Q: What does band alignment in G0W0 (on r2SCAN's bands) give for a trigonal BaPbTeO6(0001) slab [P312, #149]?
A: The G0W0 ionization potential is 5.94 eV and the EA (G0W0, most stable surface) is 1.97 eV.

Q: What does r2SCAN+rVV10 give for cubic MgPdBi [F-43m, #216]?
A: The ρ_calc is 8.47 g cm⁻³, the E_compound − E_competing phases is -24 meV/atom, the cohesive energy of the solid is 3.42 eV/atom and the density of states at the Fermi energy is 0.37 per eV per atom.

Q: What does r2SCAN give for the (103) surface of Hf2Au [I4/mmm]?
A: The surface energy is 1.80 J m-2.

Q: What does VASP (HSE06 single points, Freysoldt) give for threefold-coordinated N in 6 nm HfO2 on 1.5 nm SiO2?
A: The E_bind is 0.000 eV, the log10 threshold voltage drift (mV) is 0.655, the decimal logarithm of the gate current per unit area in amperes per square centimetre is -6.73 and the random telegraph noise as log₁₀(RTN/µV) is 2.59.

Q: What does r2SCAN give for rhombohedral K2SiTeO6 [R3, #146]?
A: The ρ_calc is 4.05 g cm⁻³, the E_compound − E_competing phases is 66 meV/atom and the cohesive energy of the solid is 4.50 eV/atom.

Q: What does the study of a defect (r2SCAN, against HSE06's band edges, with one trapped carrier's self-interaction removed) give for interstitial hydrogen in monoclinic Pb2O(SeO4) [C2/m, #12]?
A: The defect formation enthalpy at mid-gap E_F under the growth conditions most favourable to the defect is 0.88 eV.

Task: estimate the band alignment in G0W0 (on r2SCAN's bands) result for a tetragonal KGaGeTe4(100) slab [I-4, #82] (against: TiO2).
Answer: G₀W₀ VBO for holes coming from rutile TiO2 -1.57 eV and minimum band offset relative to rutile TiO2 (G0W0) -1.57 eV

Q: What does r2SCAN+rVV10 give for monoclinic Ba2Mg(O2)3 [C2/c, #15]?
A: The ρ_calc is 5.20 g cm⁻³ and the cohesive energy of the solid is 4.57 eV/atom.